We ran r²SCAN on a neutral V(P) center in cristobalite-like BPO4 (calculated in a cell of 30 atoms) and found that its largest displacement of a host atom is 0.833 Å. When a neutral F(i) center in Ga3AlP4 [P-4m2] (calculated in a cell of 32 atoms) is calculated with GGA-PBE, the largest displacement of a host atom is 0.267 Å. When a neutral F(i) center in SnGe2 [P3m1] (calculated in a cell of 24 atoms) is calculated with r²SCAN, the largest displacement of a host atom is 0.034 Å. When a neutral O(i) center in WMoSi4 [P21/m] (calculated in a cell of 24 atoms) is calculated with r²SCAN, the largest displacement of a host atom is 0.302 Å. When a neutral Cu interstitial in SiGe [Pmma] (32-atom cell) is calculated with GGA-PBEsol, the largest displacement of a host atom is 0.077 Å. When a neutral Ta(i) center in TaW2MoSe8 [Pmm2] (calculated in a cell of 24 atoms) is calculated with PBE+D3(BJ), the largest displacement of a host atom is 0.225 Å. When a neutral W(i) center in WMoTe4 [P-6m2] (calculated in a cell of 24 atoms) is calculated with rVV10, the largest displacement of a host atom is 2.048 Å. We ran GGA-PBE on a neutral Cu(i) center in tetragonal scheelite KO4I (calculated in a cell of 24 atoms) and found that its largest displacement of a host atom is 1.288 Å.